First-principles data

With rev-vdW-DF2, we obtain for an ordered monolayer of the sulfonic acid C4H10O3S (R-SO3H → RSO3* + H*, R = butyl, H* on a surface anion) on bare tetragonal SrTiO3(001), SrO-ended (3.3 molecules per nm², 1 per cell) a number of gauche bonds in the tails of 0 per cell, a mean number of bonds to the surface of 4 per molecule and a mean bond length from the molecule's O to the surface's Sr of 2.73 Å.

Calculations on the band of the Ge-H stretch of GeH bonded to three Si (2 modes per cell) at the reacting site before the step H* + H* → H2(g) (at two neighbouring top atoms (Ge-H and Ge-H)) on (111) surface of silicon covered by hydrogen atoms (lateral cell size 1.2 nm²) with rev-vdW-DF2 yield a mean length of the stretching bonds of 1.556 Å.

With harmonic transition-state theory on optB88-vdW//rev-vdW-DF2, we obtain for the reaction ZrCp2Cl2* → ZrCpCl2* + (Cp)* on Al-terminated D023-ZrAl3(110) (remark: the same calculation in rev-vdW-DF2 missed its lab check on barriers; DFT didn't follow the whole path) a log10 of the forward rate constant in s⁻¹ (200 °C) of 1.7, a log10 of the forward rate constant in s⁻¹ (300 °C) of 3.8, a log10 of the forward rate constant in s⁻¹ (400 °C) of 5.3, a log10 of the backward rate constant in s⁻¹ (300 °C, per site at unit coverages) of -1.0 and a log10 of the reaction probability per collision from the gas (300 °C) of -4.4.

Calculations on zinc at an interstitial site in orthorhombic IrSi (Pnma, #62) with r2SCAN meta-GGA yield a Bader charge of Zn of 0.27 e, a magnetic moment of Zn of 0 μB, a relaxation volume of 14.5 Å³, a shortest Zn-Si distance of 2.27 Å and a shortest Zn-Ir distance of 2.49 Å.

With r2SCAN+rVV10, we obtain for the etch step (*Ge)GeHF2 + H2O(g) → *GeH + GeHF2(OH)(g) (H2O breaking the last Ge-Ge back bond) on (111)-oriented germanium in which every top surface atom carries one H atom (periodic slab with a lateral area of 1.25 nm²) (remark: its k-points omit Γ, so the gap may be too wide) a lowest unoccupied level of the slab (after the step, with any gaseous product gone, relative to vacuum) of -3.20 eV.

With r2SCAN with half a core hole, we obtain for an O atom (neighbours In at 2.10 Å (which has 6 O), In at 2.15 Å (5 O), In at 2.19 Å (4 O), In at 2.25 Å (5 O)) in amorphous indium gallium zinc oxide with an atomic ratio of In:Ga:Zn = 2:1:1 (quenched structure 7, no defects, broadening of 1 eV, energy axis shifted so the ZnO peak matches experiment) (remark: such values missed their lab check; a learned potential made the glass) an onset of the O K-edge absorption (where the cross-section reaches 0.25 Mb) of 531.48 eV, a centroid of the O K-edge absorption (over 528 to 548 eV) of 538.60 eV, a peak energy of the O K-edge absorption (1st of 3 peaks) of 533.3 eV, a peak energy of the O K-edge absorption (2nd of 3 peaks) of 537.5 eV and a peak energy of the O K-edge absorption (3rd of 3 peaks) of 545.0 eV.

With r2SCAN on HSE06 geometries, we obtain for the phosphorus vacancy complexed with tin replacing indium in zinc-blende InP (charge +1, spin 1/2, about Cs symmetry, nucleus: P with 4 In at 2.55 to 2.58 Å, 2.55 Å from the atom with the most spin, mean of 2 alike) (remark: this charge is never the stable one; the isotropic part lacks core polarization) an isotropic ³¹P hyperfine coupling a of 98.1 MHz and an axial ³¹P hyperfine coupling b (A∥ = a + 2b) of 16.4 MHz.

With r2SCAN meta-GGA, we obtain for an O atom (bonded to 3 In and 1 Ga; 3.87 Å from the defect) at interstitial H (charge +1; as a hydroxyl; nearest metals In at 2.6 Å, In at 2.8 Å, In at 2.8 Å, Ga at 3.3 Å and In at 3.6 Å) in amorphous In-Ga oxide (In:Ga = 2:1) (remark: such values missed their lab check; a learned potential made the glass; the sign means little, as η is near 1) a quadrupole coupling C_Q of ¹⁷O of -3.33 MHz and a field-gradient asymmetry η of 0.91.